Calculated properties

## amorphous Ga2O3, Ga atom (with a share of the trapped electrons; neighbours O at 1.88, 1.94 and 1.95 Å; nearest metal Ga at 2.43 Å; 3.97 Å from the defect) at interstitial H (charge -1; as a hydroxyl; nearest metals Ga at 2.4 Å, Ga at 2.4 Å, Ga at 2.5 Å, Ga at 2.8 Å and Ga at 3.2 Å)
LAK on r2SCAN geometries results
remark: such values missed their lab check; a learned potential made the glass; metals trap two of the electrons, and in HSE06 such forms are almost never as stable as charge +1; includes a lasting rearrangement of the glass
quadrupole interaction constant C_Q of the ⁷¹Ga nucleus: -28.3 MHz
quadrupole asymmetry parameter η: 0.51

## a-InGaZnO4 (cooling rate 270 K/ps), Ga atom (bonded to 4 O; 3.28 Å from the defect) at interstitial H (charge -1; as a hydroxyl; nearest metals Ga at 2.4 Å, In at 2.6 Å, In at 2.6 Å, Zn at 3.0 Å and Ga at 3.2 Å)
LAK on r2SCAN geometries results
remark: such values missed their lab check; a learned potential made the glass; it may ionize in a larger cell; metals trap two of the electrons, and in HSE06 such forms are almost never as stable as charge +1; includes a lasting rearrangement of the glass
quadrupole interaction constant C_Q of the ⁷¹Ga nucleus: 28.4 MHz

## a-In–Ga–Zn–O with cation ratio In:Ga:Zn = 1:3:2, Ga atom (bonded to 5 O; 3.97 Å from the defect) at interstitial H (charge +1; as a hydroxyl; nearest metals Zn at 2.4 Å, Zn at 2.5 Å, Ga at 2.6 Å, Zn at 2.7 Å and In at 2.7 Å)
DFT (r2SCAN) results
remark: such values missed their lab check; a learned potential made the glass
quadrupole interaction constant C_Q of the ⁷¹Ga nucleus: 12.5 MHz
quadrupole asymmetry parameter η: 0.17

## amorphous Ga-Zn mixed oxide with a molar Ga-to-Zn ratio of 1:2, Ga atom (bonded to 4 O at 1.80 to 1.90 Å) (the higher in coupling of 2 such), quenched structure 1, no defects
DFT (r2SCAN) results
remark: such values missed their lab check; a learned potential made the glass; the sign means little, as η is near 1
quadrupole interaction constant C_Q of the ⁷¹Ga nucleus: 16.0 MHz
quadrupole asymmetry parameter η: 0.91

## amorphous In-Ga mixed oxide with a molar In-to-Ga ratio of 1:5, Ga atom (bonded to 4 O; to 5 O without the defect; 3.53 Å from the defect) at an O vacancy (charge +2; the missing O was bonded to 4 Ga; nearest metals Ga at 2.2 Å, Ga at 2.2 Å, Ga at 2.5 Å, Ga at 2.7 Å and Ga at 3.5 Å)
DFT (r2SCAN) results
remark: such values missed their lab check; a learned potential made the glass; the sign means little, as η is near 1
quadrupole interaction constant C_Q of the ⁷¹Ga nucleus: -14.5 MHz
quadrupole asymmetry parameter η: 0.98

## a-In–Ga–Zn–O with cation ratio In:Ga:Zn = 1:4:1, Ga atom (bonded to 4 O at 1.83 to 1.88 Å), quenched structure 1, no defects
HSE06 on r2SCAN geometries results
remark: such values missed their lab check; a learned potential made the glass
quadrupole interaction constant C_Q of the ⁷¹Ga nucleus: 14.3 MHz

## amorphous Ga-Zn oxide (Ga:Zn = 1:5), Ga atom (bonded to 4 O; 3.84 Å from the defect) at an O vacancy (charge 0; the missing O was bonded to 1 Ga and 3 Zn; nearest metals Zn at 1.3 Å, Zn at 1.6 Å, Zn at 1.8 Å, Ga at 2.3 Å and Zn at 3.3 Å)
LAK on r2SCAN geometries results
remark: such values missed their lab check; a learned potential made the glass; the sign means little, as η is near 1
quadrupole interaction constant C_Q of the ⁷¹Ga nucleus: -4.4 MHz

## amorphous Ga-Zn mixed oxide with a molar Ga-to-Zn ratio of 5:1, Ga atom (bonded to 5 O; 3.27 Å from the defect) at an O vacancy holding one H (charge -1; as H on metal; the missing O was bonded to 3 Ga; nearest metals Ga at 1.6 Å, Ga at 1.8 Å, Ga at 2.1 Å, Ga at 3.4 Å and Ga at 3.4 Å)
LAK on r2SCAN geometries results
remark: such values missed their lab check; a learned potential made the glass; metals trap two of the electrons, and in HSE06 such forms are almost never as stable as charge +1; the sign means little, as η is near 1
quadrupole interaction constant C_Q of the ⁷¹Ga nucleus: -12.2 MHz

## a-In–Ga–Zn–O with cation ratio In:Ga:Zn = 2:2:1, Ga atom (bonded to 5 O; to 4 O without the defect; 2.31 Å from the defect) at interstitial H (charge +1; as a hydroxyl; nearest metals Ga at 2.3 Å, Zn at 2.5 Å, Zn at 2.9 Å, In at 3.0 Å and In at 3.1 Å)
DFT (r2SCAN) results
remark: such values missed their lab check; a learned potential made the glass
quadrupole interaction constant C_Q of the ⁷¹Ga nucleus: -7.7 MHz
quadrupole asymmetry parameter η: 0.15

## a-In–Ga–Zn–O with cation ratio In:Ga:Zn = 2:3:1, Ga atom (bonded to 4 O at 1.80 to 1.90 Å) (the higher in coupling of 2 such), quenched structure 1, no defects
LAK on r2SCAN geometries results
remark: such values missed their lab check; a learned potential made the glass
quadrupole interaction constant C_Q of the ⁷¹Ga nucleus: -17.7 MHz

## a-In–Ga–Zn–O with cation ratio In:Ga:Zn = 4:2:3, Ga atom (bonded to 4 O; 2.30 Å from the defect) at an O vacancy (charge +2; the missing O was bonded to 1 In, 1 Ga and 1 Zn; nearest metals Zn at 2.2 Å, In at 2.2 Å, Ga at 2.3 Å, Zn at 3.3 Å and In at 3.4 Å)
DFT (r2SCAN) results
remark: such values missed their lab check; a learned potential made the glass
quadrupole interaction constant C_Q of the ⁷¹Ga nucleus: 24.2 MHz
quadrupole asymmetry parameter η: 0.59

## amorphous In-Ga mixed oxide with a molar In-to-Ga ratio of 1:1, Ga atom (neighbours O at 1.82, 1.89 and 1.93 Å; H at 1.56 Å; nearest metal Ga at 2.88 Å; 1.56 Å from the defect) at an O vacancy holding one H (charge +1; as H on metal; the missing O was bonded to 2 In and 2 Ga; nearest metals In at 2.2 Å, Ga at 2.4 Å, Ga at 2.4 Å, In at 2.8 Å and Ga at 3.4 Å)
DFT (r2SCAN) results
remark: such values missed their lab check; a learned potential made the glass
quadrupole interaction constant C_Q of the ⁷¹Ga nucleus: 26.1 MHz
quadrupole asymmetry parameter η: 0.86

## amorphous In-Ga-Zn oxide (In:Ga:Zn = 2:1:3), Ga atom (with a share of the trapped electrons; neighbours O at 1.89, 1.93 and 1.96 Å; nearest metal In at 2.83 Å; 1.55 Å from the defect) at an O vacancy (charge 0; the missing O was bonded to 1 In, 2 Ga and 1 Zn; nearest metals Ga at 1.5 Å, In at 1.9 Å, Zn at 2.0 Å, Ga at 2.4 Å and In at 3.2 Å)
HSE06 on r2SCAN geometries results
remark: such values missed their lab check; a learned potential made the glass
quadrupole interaction constant C_Q of the ⁷¹Ga nucleus: -18.8 MHz
quadrupole asymmetry parameter η: 0.46

## amorphous In-Ga-Zn oxide (In:Ga:Zn = 2:1:1), Ga atom (bonded to 4 O; 2.75 Å from the defect) at an O vacancy (charge +2; the missing O was bonded to 1 In and 2 Ga; nearest metals In at 2.1 Å, Ga at 2.6 Å, Ga at 2.7 Å, Zn at 3.2 Å and In at 3.3 Å)
DFT (r2SCAN) results
remark: such values missed their lab check; a learned potential made the glass
quadrupole interaction constant C_Q of the ⁷¹Ga nucleus: -23.6 MHz
quadrupole asymmetry parameter η: 0.36

## a-In–Ga–Zn–O with cation ratio In:Ga:Zn = 3:1:1, Ga atom (bonded to 4 O; 3.96 Å from the defect) at interstitial H (charge -1; as H on metal; nearest metals In at 1.7 Å, In at 2.1 Å, In at 3.1 Å, In at 3.5 Å and Ga at 4.0 Å)
HSE06 on r2SCAN geometries results
remark: such values missed their lab check; a learned potential made the glass; usually not the lowest form at this charge; includes a lasting rearrangement of the glass; the sign means little, as η is near 1
quadrupole interaction constant C_Q of the ⁷¹Ga nucleus: 15.6 MHz

## amorphous In-Ga mixed oxide with a molar In-to-Ga ratio of 2:1, Ga atom (bonded to 5 O; 2.59 Å from the defect) at an O vacancy (charge +2; the missing O was bonded to 1 In and 2 Ga; nearest metals Ga at 2.1 Å, In at 2.4 Å, Ga at 2.6 Å, In at 3.3 Å and In at 3.3 Å)
HSE06 on r2SCAN geometries results
remark: such values missed their lab check; a learned potential made the glass
quadrupole interaction constant C_Q of the ⁷¹Ga nucleus: -21.5 MHz